Computed values

Al2CeLaO6 (No. 121) | DFT (r2SCAN) | formation energy from the elements -3.59 eV/atom